DFT results

Task: estimate the r2SCAN+rVV10 result for Co3Fe2Ge (#164) (-2% [0001] uniaxial strain).
Answer: mean atomic volume 11.3 Å³ per atom

Q: What does DFT (r2SCAN) give for Sn2Ni3Cu3 (#69) (ε_biax = +1.5% in the (100) plane)?
A: The largest Cu–ligand distance in the first coordination shell is 2.728 angstrom and the strain perpendicular to the (100) plane is -2.175 %.